Calculated properties

an isolated He⁰–O⁰ atom pair (lowest-energy state found, with respect to the isolated atoms) was studied in scalar-relativistic ωB97M-V (remark: not checked against measurements), where its interaction energy at a separation of 1.2 Å equals 2.278 eV, its interaction energy at a separation of 1.3 Å equals 2.262 eV, its interaction energy at a separation of 1.4 Å equals 1.555 eV, its interaction energy at a separation of 1.5 Å equals 1.046 eV, its interaction energy at a separation of 1.6 Å equals 0.697 eV and its interaction energy at a separation of 1.8 Å equals 0.299 eV. A C–H defect pair (C_Si–H_i) in alpha-quartz SiO2 (P3221, no. 154) (q = -1) was studied in r2SCAN (remark: such values missed their lab check), where its average initial-state O 1s core-level shift (CLS, binding-energy scale) from pristine bulk for 2 atoms in the shell 1.7 Å from the defect center, lower in value of the shell's 2 environments equals -0.66 eV, its initial-state O 1s core-level shift (CLS, binding-energy scale) from pristine bulk for one atom in the shell 1.7 Å from the defect center, higher in value of the shell's 2 site classes equals -0.55 eV, its initial-state ΔBE(O 1s) vs. defect-free crystal (single atom at r = 2.2 Å from defect center) equals -3.98 eV, its initial-state ΔBE(Si 2p) vs. defect-free crystal (single atom at r = 2.8 Å from defect center) equals -0.57 eV, its average change in silicon 2p binding energy from its perfect-crystal value for 2 atoms 3.0 Å from the defect center (initial-state approximation) equals -0.63 eV and its initial-state ΔBE(Si 2p) vs. defect-free crystal (single atom at r = 3.1 Å from defect center) equals -2.38 eV. Within transition-state theory with Eckart tunneling on PW6B95-D3(BJ)//ωB97X-D3(BJ), the gas-phase reaction Si(CH3)3(NHSi(CH3)3) + cyclo[OSiH2OSiH2] → Si(CH3)3(NHSiH2OSiH2OSi(CH3)3) (second reactant: a molecular model of a siloxane ring of two Si; surface modeled: silica) (remark: not checked against measurements) is found to have a log10(k∞/cm³ molecule⁻¹ s⁻¹) at 100 °C of -21.9, a log10(k∞/cm³ molecule⁻¹ s⁻¹) at 200 °C of -20.8, a log10(k∞/cm³ molecule⁻¹ s⁻¹) at 300 °C of -20.1 and a log10(k∞/cm³ molecule⁻¹ s⁻¹) at 400 °C of -19.5. Within RPBE, Ni_4 on clean NiAl(110) (lowest-energy isomer identified, without surface reaction) (remark: the same calculation in r2SCAN+rVV10 missed its lab check; a larger cell may hold a lower, longer shape) is found to have an energy released per atom when isolated adatoms aggregate into the cluster (positive if exothermic) of 0.25 eV, an energy required to detach a single atom from the cluster onto the bare surface as an isolated adatom of 0.49 eV, an E/atom above the bulk metal of 0.65 eV, a per-atom atomization energy of the supported cluster, to free atoms and the bare surface of 3.49 eV and an energy to split into supported clusters of 2 and 2 atoms of 0.71 eV.